First-principles data

formula; case; theory; remark; stiffness tensor element c44 [GPa]; stiffness tensor element c55 [GPa]; stiffness tensor element c66 [GPa]
polar orthorhombic (Pca21) ZrO2 with Al on 3.12% of the cation sites and Cl on 1.56% of the anion sites; stress-free, one quasi-random Zr31AlO63Cl cell, single domain, axis 1 the long one and 3 along the polarization as counted from fluorite; GGA-PBEsol; not checked against measurements; 80; 73; 110
Pca2₁ Hf0.5Zr0.5O2 with 3.12% La on cation sites and 1.56% H on anion sites; fully relaxed, one Zr16Hf15LaO63H special quasirandom structure (SQS), single-domain, x_1 along the long axis and x_3 along P, with P referenced to fluorite; r²SCAN; not checked against measurements; 89; 84; 122
polar orthorhombic (Pca21) Hf0.25Zr0.75O2 with Ba on 3.12% of the cation sites and compensating vacancies on 1.56% of the O sites; fully relaxed, one Zr24Hf7BaO63 special quasirandom structure (SQS), single-domain, x_1 along the long axis and x_3 along P, with P referenced to fluorite; LDA; not checked against measurements; 86; 88; 119
polar Pca2₁ Hf0.5Zr0.5O2 with cation-site fractions of 6.25% La and 6.25% Ta; ε_biax = +2%, (001) film, one Hf14Zr14La2Ta2O64 SQS, monodomain, axes: 1 long, 3 along P (P = 0 in fluorite); r2SCAN+rVV10; not checked against measurements; 80; 58; 94
anion-doped polar o-HfO2 with 3.12% of the anion sites occupied by C and 3.12% of the O sites vacant as charge compensation; mechanically free, Hf32C2O60 cell, monodomain, long axis as 1, polarization as 3, sign of P taken from the fluorite reference; LDA; not checked against measurements; 87; 93; 129
polar Pca2₁ HfO2 with cation-site fractions of 3.12% La and 3.12% V; fully relaxed, one Hf30LaVO64 special quasirandom structure (SQS), single-domain, x_1 along the long axis and x_3 along P, with P referenced to fluorite; r2SCAN+rVV10; not checked against measurements; 89; 81; 122
Pca2₁ Hf0.5Zr0.5O2 with 3.12% Al on cation sites and 1.56% H on anion sites; fully relaxed, one Zr16Hf15AlO63H special quasirandom structure (SQS), single-domain, x_1 along the long axis and x_3 along P, with P referenced to fluorite; LDA; not checked against measurements; 90; 94; 133
polar orthorhombic (Pca21) Hf0.5Zr0.5O2 with Sc on 6.25% of the cation sites and H on 3.12% of the anion sites; stress-free, one quasi-random Hf15Zr15Sc2O62H2 cell, single domain, axis 1 the long one and 3 along the polarization as counted from fluorite; r²SCAN; not checked against measurements; 87; 85; 122
anion-doped polar o-HfO2 with 3.12% of the anion sites occupied by N and 1.56% of the O sites vacant as charge compensation; single-domain (001)-oriented film, 0% biaxial strain, Hf32O61N2 supercell, axis 1 along the long axis, axis 3 along the polarization referenced to fluorite; r2SCAN+rVV10; not checked against measurements; 93; 94; 131
polar orthorhombic (Pca21) Hf0.25Zr0.75O2 with Ga on 12.5% of the cation sites and compensating vacancies on 3.12% of the O sites; fully relaxed, one Zr21Hf7Ga4O62 special quasirandom structure (SQS), single-domain, x_1 along the long axis and x_3 along P, with P referenced to fluorite; r2SCAN+rVV10; "not checked against measurements; the polar phase is strongly distorted"; 66; 53; 77
polar Pca2₁ ZrO2 with cation-site fractions of 6.25% Ge and 6.25% Ti; fully relaxed, one Zr28Ge2Ti2O64 special quasirandom structure (SQS), single-domain, x_1 along the long axis and x_3 along P, with P referenced to fluorite; r2SCAN+rVV10; "not checked against measurements; the polar phase is strongly distorted"; 68; 33; 79